First-principles data

PBE+D3(BJ) gives the Li_Se^0 defect in ordered Li2Se0.25S0.75 (Pm-3m) (calculated in a cell of 48 atoms) a calculated largest gap near EF of 1.246 eV and a calculated energy separation between the highest filled and lowest empty states of 0.000 eV.
SCAN predicts that a neutral Ge interstitial in SnGeSi10 (Cm) (36-atom cell) has a calculated largest gap near EF of 0.568 eV and a calculated energy separation between the highest filled and lowest empty states of 0.000 eV.
PBE predicts that a 2D sheet of LuInAsCl has a calculated largest gap near EF of 1.686 eV and a calculated energy separation between the highest filled and lowest empty states of 1.686 eV.
AM05 predicts that Y2Sc2InN5 (R3m) has a calculated largest gap near EF of 0.537 eV and a calculated energy separation between the highest filled and lowest empty states of 0.537 eV.
PBEsol predicts that P substituting for Se (site 5 of 6) in Mg3Cd2ZnSe6 (Cm) (16.7% P) has a calculated largest gap near EF of 1.088 eV and a calculated energy separation between the highest filled and lowest empty states of 0.000 eV.
LDA gives a neutral S vacancy (site 1 of 4) in WMo3S4Te4 (Pm) (24-atom cell) a calculated largest gap near EF of 0.205 eV and a calculated energy separation between the highest filled and lowest empty states of 0.205 eV.
HSE06+D3(BJ)-ATM predicts that Si2CO6 (C2) has a calculated largest gap near EF of 8.252 eV and a calculated energy separation between the highest filled and lowest empty states of 8.252 eV.
MS2 gives the Si_Al defect in Ga2AlAsSb2 (Imm2) (1 out of 5) a calculated largest gap near EF of 0.712 eV and a calculated energy separation between the highest filled and lowest empty states of 0.000 eV.